Calculated properties

Q: What does r²SCAN+rVV10 with HSE06 band edges give for Sb vacancy in InAl2Sb3 (space group Cc) (site 4a at 0.13 0.09 0.39, in the growth that favours it most)?
A: The formation energy with Fermi level at valence band top (charge +3) is 2.69 eV, the formation energy with Fermi level at valence band top (charge +2) is 2.65 eV, the formation energy with Fermi level at valence band top (charge +1) is 2.12 eV, the formation energy with Fermi level at valence band top (charge 0) is 2.57 eV, the formation energy with Fermi level at valence band top (charge -1) is 3.01 eV and the formation energy with Fermi level at valence band top (charge -2) is 4.22 eV.